First-principles data

At the HSE level, a neutral missing molybdenum atom (v_{Mo}) (site 1 of 2) in HfTiMo2N2 in No. 6 (24-atom host supercell, chemical potentials taken from the elemental phases) (remark: doubtful: it includes the strain energy of another functional's geometry) shows a defect formation energy of 2.3 eV. According to r2SCAN+D3(BJ), zinc-site gallium (Ga_{Zn}) (next to 4 Te) in Zn5STe4 in No. 8 (1 out of 25) (remark: doubtful: it includes the strain energy of another functional's geometry) has a substitution energy of 1.4 eV. At the GGA-PBEsol level, BaWN3(010) in No. 12 (5.8 Å thick film) shows a valence band maximum below the vacuum level of 2.7 eV. At the vdW-DF2 level, InGa2AlO6 in No. 15 (remark: doubtful: it includes the strain energy of another functional's geometry) shows an enthalpy of formation of -2.2 eV per atom. According to HSE, PdAuCuSn2(11-20) in No. 156 (8.8 Å thick film) (remark: doubtful: it includes the strain energy of another functional's geometry) has a specific surface energy of 0.7 J/m². According to LDA, a neutral zirconium antisite on the hafnium site (Zr_{Hf}) in Hf2ZrTiSi8 in No. 21 (24-atom supercell) has an average DOS within approximately ±0.4 eV of the Fermi level of 0.358 states/eV per atom. At the OFR2 level, magnesium-site indium (In_{Mg}) (14-fold site) in Mg2Au4AgZn in No. 123 (1 out of 8) shows an average DOS within approximately ±0.4 eV of the Fermi level of 0.267 states/eV per atom. According to vdW-DF-cx, FeCu2Al4 in Fmmm has an average DOS within approximately ±0.4 eV of the Fermi level of 0.479 states/eV per atom. At the r2SCAN+SOC level, the (0001) surface of Nb3C2 in R-3c (10.0 Å film) shows a specific surface energy of 3.3 J/m². At the AM05 level, tellurium-site arsenic (As_{Te}) in Rb5NaO2Te in No. 123 (1 out of 4) (remark: doubtful: it includes the strain energy of another functional's geometry) shows a substitution energy of 2.8 eV. At the PBEsol+SOC level, UHg2 in P6/mmm (remark: doubtful: differences from other cells or methods may come from unequal k-meshes, smearings or other settings) shows an average DOS within approximately ±0.2 eV of the Fermi level of 1.596 states/eV per atom, a maximum atom-resolved spin moment of 2.657 Bohr magnetons and a largest single-atom μ_orb (magnitude) of 1.739 Bohr magnetons. At the optB86b-vdW level, InBiSe2(11-20) in No. 160 (6.3 Å thick film) (remark: doubtful: it includes the strain energy of another functional's geometry) shows a specific surface energy of 0.5 J/m². At the HSE06+D3 level, a 2D sheet of La2SnI2 in No. 164 (3-layer) shows a cleavage energy Ecl of 0.2 J/m². At the HSE level, rhodium-site gold (Au_{Rh}) (next to 2 Al and 10 Rh) in Rh7Al in No. 225 (1 out of 28) shows an average DOS within approximately ±0.4 eV of the Fermi level of 0.633 states/eV per atom. According to r²SCAN, a neutral missing nitrogen atom (v_{N}) (next to 6 In) in ScInN2 in No. 47 (24-atom host supercell, chemical potentials taken from the elemental phases) has a defect formation energy of 2.3 eV. At the r²SCAN level, AgCu3 in R-3m shows a lattice constant a of 2.670 Å and a lattice parameter c of 50.85 Å.